* hafnium vanadium oxide (HfVO4) in No. 12: r²SCAN+U dE_g/dP -14.1 meV/GPa, calculated hydrostatic deformation potential of the gap (dE_g/dlnV) 2.07 eV, log-log slope of magnetic moment versus volume 0.42, hydrostatic bulk modulus 147 GPa
* C9H9CuIN3 in No. 2: r²SCAN+rVV10 dE_g/dP 12.5 meV/GPa, calculated hydrostatic deformation potential of the gap (dE_g/dlnV) -0.16 eV, calculated direct-gap volume deformation potential aV -0.16 eV, hydrostatic bulk modulus 12.6 GPa
* hexagonal Na3Bi in P63/mmc: r²SCAN+rVV10 dE_g/dP 109 meV/GPa, calculated hydrostatic deformation potential of the gap (dE_g/dlnV) -2.14 eV, calculated direct-gap volume deformation potential aV -2.14 eV, hydrostatic bulk modulus 19.5 GPa
* RbH2PO4·H2O in No. 14: DFT-r2SCAN dE_g/dP 154 meV/GPa, calculated hydrostatic deformation potential of the gap (dE_g/dlnV) -3.15 eV, calculated direct-gap volume deformation potential aV -3.53 eV, hydrostatic bulk modulus 20.4 GPa
* barium tungsten nitride (BaWN3) in No. 12: DFT-r2SCAN dE_g/dP 5.2 meV/GPa, calculated hydrostatic deformation potential of the gap (dE_g/dlnV) -0.58 eV, calculated direct-gap volume deformation potential aV -0.24 eV, hydrostatic bulk modulus 112 GPa
* olivine YNaGeO4: DFT-r2SCAN dE_g/dP 35.2 meV/GPa, calculated hydrostatic deformation potential of the gap (dE_g/dlnV) -3.38 eV, calculated direct-gap volume deformation potential aV -3.81 eV, hydrostatic bulk modulus 95.8 GPa
* ScHTe in P-6m2: DFT-r2SCAN dE_g/dP -10.3 meV/GPa, calculated hydrostatic deformation potential of the gap (dE_g/dlnV) 0.83 eV, calculated direct-gap volume deformation potential aV 0.46 eV, hydrostatic bulk modulus 80.4 GPa
* strontium lanthanum platinum oxide (SrLa2PtO5) in No. 127: DFT-r2SCAN dE_g/dP 17.8 meV/GPa, calculated hydrostatic deformation potential of the gap (dE_g/dlnV) -2.12 eV, calculated direct-gap volume deformation potential aV -1.32 eV, hydrostatic bulk modulus 119 GPa
* C9H4Ag2N2O3 in No. 15: r²SCAN+rVV10 dE_g/dP 76.1 meV/GPa, calculated hydrostatic deformation potential of the gap (dE_g/dlnV) -1.23 eV, calculated direct-gap volume deformation potential aV -1.02 eV, hydrostatic bulk modulus 16.2 GPa
* RuPSe in P21/c: DFT-r2SCAN dE_g/dP 5.9 meV/GPa, calculated hydrostatic deformation potential of the gap (dE_g/dlnV) -0.97 eV, calculated direct-gap volume deformation potential aV -1.48 eV, hydrostatic bulk modulus 163 GPa
* silver scandium molybdenum oxide (AgScMo2O8) in No. 164: DFT-r2SCAN dE_g/dP -74.8 meV/GPa, calculated hydrostatic deformation potential of the gap (dE_g/dlnV) 4.33 eV, calculated direct-gap volume deformation potential aV 4.49 eV, hydrostatic bulk modulus 57.9 GPa
* MgGa2TiO6 in R3: DFT-r2SCAN dE_g/dP 11.7 meV/GPa, calculated hydrostatic deformation potential of the gap (dE_g/dlnV) -2.40 eV, calculated direct-gap volume deformation potential aV -2.61 eV, hydrostatic bulk modulus 204 GPa
* barium bismuth oxide (BaBi2O4) in No. 12: r²SCAN+rVV10 dE_g/dP -76.7 meV/GPa, calculated hydrostatic deformation potential of the gap (dE_g/dlnV) 1.89 eV, calculated direct-gap volume deformation potential aV 1.60 eV, hydrostatic bulk modulus 24.7 GPa
* silver gold indium sulfide (AgAuIn2S4) in No. 121: r²SCAN+rVV10 dE_g/dP 24.1 meV/GPa, calculated hydrostatic deformation potential of the gap (dE_g/dlnV) -1.64 eV, calculated direct-gap volume deformation potential aV -1.64 eV, hydrostatic bulk modulus 67.9 GPa
* lanthanum gold oxide (LaAuO) in No. 166: DFT-r2SCAN dE_g/dP -35.4 meV/GPa, calculated hydrostatic deformation potential of the gap (dE_g/dlnV) 3.01 eV, calculated direct-gap volume deformation potential aV 0.53 eV, hydrostatic bulk modulus 85.0 GPa
* NbCu3Te2S2 in No. 35: DFT-r2SCAN dE_g/dP -26.9 meV/GPa, calculated hydrostatic deformation potential of the gap (dE_g/dlnV) 1.05 eV, calculated direct-gap volume deformation potential aV 1.63 eV, hydrostatic bulk modulus 39.1 GPa
* PdSO4 in No. 84: DFT-r2SCAN dE_g/dP 38.7 meV/GPa, calculated hydrostatic deformation potential of the gap (dE_g/dlnV) -0.97 eV, calculated direct-gap volume deformation potential aV -0.71 eV, hydrostatic bulk modulus 25.0 GPa
* GaScTeO6 in No. 163: DFT-r2SCAN dE_g/dP 29.5 meV/GPa, calculated hydrostatic deformation potential of the gap (dE_g/dlnV) -5.11 eV, calculated direct-gap volume deformation potential aV -5.51 eV, hydrostatic bulk modulus 173 GPa
* calcium silver fluoride (CaAg2F4) in No. 65: DFT-r2SCAN dE_g/dP -91.1 meV/GPa, calculated hydrostatic deformation potential of the gap (dE_g/dlnV) 3.10 eV, calculated direct-gap volume deformation potential aV 3.11 eV, hydrostatic bulk modulus 34.0 GPa
* CuTi3V2P6O24 in No. 1: r²SCAN+U dE_g/dP 1.7 meV/GPa, calculated hydrostatic deformation potential of the gap (dE_g/dlnV) -0.23 eV, calculated direct-gap volume deformation potential aV -0.26 eV, log-log slope of magnetic moment versus volume 0.08, hydrostatic bulk modulus 133 GPa
* PaLiAsN in No. 129: DFT-r2SCAN dE_g/dP -14.6 meV/GPa, calculated hydrostatic deformation potential of the gap (dE_g/dlnV) 1.31 eV, calculated direct-gap volume deformation potential aV 1.12 eV, hydrostatic bulk modulus 90.1 GPa
* Cs2S2O8 in P21/c: DFT-r2SCAN dE_g/dP -2.0 meV/GPa, calculated hydrostatic deformation potential of the gap (dE_g/dlnV) 0.03 eV, calculated direct-gap volume deformation potential aV 0.05 eV, hydrostatic bulk modulus 15.9 GPa
* gadolinium ruthenium oxide (Gd2RuO6) in No. 15: DFT-r2SCAN dE_g/dP -3.6 meV/GPa, calculated hydrostatic deformation potential of the gap (dE_g/dlnV) 0.44 eV, calculated direct-gap volume deformation potential aV 0.51 eV, log-log slope of magnetic moment versus volume 0.04, hydrostatic bulk modulus 125 GPa
* gadolinium tantalum oxide (Gd3TaO7) in No. 2: DFT-r2SCAN dE_g/dP -13.3 meV/GPa, calculated hydrostatic deformation potential of the gap (dE_g/dlnV) 2.13 eV, calculated direct-gap volume deformation potential aV 1.97 eV, log-log slope of magnetic moment versus volume 0.03, hydrostatic bulk modulus 161 GPa
* barium copper vanadium oxide (BaCuV2O7) in No. 62: DFT-r2SCAN dE_g/dP 5.6 meV/GPa, calculated hydrostatic deformation potential of the gap (dE_g/dlnV) -0.46 eV, calculated direct-gap volume deformation potential aV -0.76 eV, log-log slope of magnetic moment versus volume 0.03, hydrostatic bulk modulus 80.8 GPa
* Fe5Li5Si7O24 in No. 1: r²SCAN+U dE_g/dP -24.1 meV/GPa, calculated hydrostatic deformation potential of the gap (dE_g/dlnV) 1.30 eV, calculated direct-gap volume deformation potential aV 1.08 eV, log-log slope of magnetic moment versus volume 0.03, hydrostatic bulk modulus 54.0 GPa
* bismuth nickel fluoride (BiNiF5) in No. 15: r²SCAN+U dE_g/dP -4.6 meV/GPa, calculated hydrostatic deformation potential of the gap (dE_g/dlnV) 0.41 eV, log-log slope of magnetic moment versus volume 0.02, hydrostatic bulk modulus 88.2 GPa
* La2Mn2O3Se2 in I4/mmm: DFT-r2SCAN dE_g/dP -48.7 meV/GPa, calculated hydrostatic deformation potential of the gap (dE_g/dlnV) 3.76 eV, calculated direct-gap volume deformation potential aV 2.90 eV, log-log slope of magnetic moment versus volume 0.15, hydrostatic bulk modulus 77.2 GPa
* PdPt3S4 in P42/m: DFT-r2SCAN dE_g/dP 10.5 meV/GPa, calculated hydrostatic deformation potential of the gap (dE_g/dlnV) -1.62 eV, calculated direct-gap volume deformation potential aV -1.86 eV, hydrostatic bulk modulus 155 GPa
* Cs2AuPS4 in Pbcm: r²SCAN+rVV10 dE_g/dP -51.5 meV/GPa, calculated hydrostatic deformation potential of the gap (dE_g/dlnV) 0.92 eV, calculated direct-gap volume deformation potential aV 0.92 eV, hydrostatic bulk modulus 17.9 GPa
* C2H3F2NO in No. 14: r²SCAN+rVV10 dE_g/dP -27.4 meV/GPa, calculated hydrostatic deformation potential of the gap (dE_g/dlnV) 0.48 eV, calculated direct-gap volume deformation potential aV 0.10 eV, hydrostatic bulk modulus 17.7 GPa
* manganese chromium oxide (Mn5Cr3O16) in No. 8: r²SCAN+U dE_g/dP -4.6 meV/GPa, calculated hydrostatic deformation potential of the gap (dE_g/dlnV) 0.67 eV, calculated direct-gap volume deformation potential aV 0.86 eV, log-log slope of magnetic moment versus volume 0.65, hydrostatic bulk modulus 144 GPa